DFT results

## zinc chloride (010) with a potassium chloride (100) overlayer
r²SCAN+rVV10 with HSE06 band edges results
valence offset (film less substrate): -0.737 eV
conduction offset (film less substrate): 0.290 eV

## copper gallium sulfide (110) with a lithium chloride (100) overlayer
r²SCAN+rVV10 with HSE06 band edges results
valence offset (film less substrate): -2.69 eV
conduction offset (film less substrate): 3.02 eV

## magnesium antimonate (001) with a hexagonal gallium nitride (10-10) overlayer
r²SCAN+rVV10 with HSE06 band edges results
valence offset (film less substrate): 1.03 eV
conduction offset (film less substrate): 0.960 eV

## rhombohedral molybdenum disulfide (0001) with a lead iodide (0001) overlayer
r²SCAN+rVV10 with HSE06 band edges results
valence offset (film less substrate): -0.833 eV
conduction offset (film less substrate): -0.0454 eV

## zirconium oxysulfide (110) with a beryllium telluride (110) overlayer
r²SCAN+rVV10 with HSE06 band edges results
valence offset (film less substrate): 2.85 eV
conduction offset (film less substrate): 1.75 eV

## palladium thiophosphate (0001) with a cadmium bromide (0001) [4H polytype] overlayer
r²SCAN+rVV10 with HSE06 band edges results
valence offset (film less substrate): -0.796 eV
conduction offset (film less substrate): 0.568 eV

## P63mc CdS(10-10) on I-42d MgSiAs2(110)
r²SCAN+rVV10 with HSE06 band edges results
valence offset (film less substrate): -0.896 eV
conduction offset (film less substrate): -0.461 eV

## hexagonal molybdenum ditelluride (0001) with a tin dioxide (100) overlayer
r²SCAN+rVV10 with HSE06 band edges results
valence offset (film less substrate): -3.33 eV
conduction offset (film less substrate): -1.69 eV

## F-43m InSb(110) on I4/mmm Rb2CaH4(001)
r²SCAN+rVV10 with HSE06 band edges results
valence offset (film less substrate): 0.668 eV
conduction offset (film less substrate): -3.67 eV

## mercuric iodide (001) with a bismuth oxyiodide (001) overlayer
r²SCAN+rVV10 with HSE06 band edges results
valence offset (film less substrate): -0.569 eV
conduction offset (film less substrate): -0.327 eV

## beryllium telluride (110) with a copper(I) bromide (110) overlayer
r²SCAN+rVV10 with HSE06 band edges results
valence offset (film less substrate): -0.643 eV
conduction offset (film less substrate): -0.840 eV

## zirconium dichloride (0001) with a magnesium bromide (0001) overlayer
r²SCAN+rVV10 with HSE06 band edges results
valence offset (film less substrate): -3.53 eV
conduction offset (film less substrate): 0.559 eV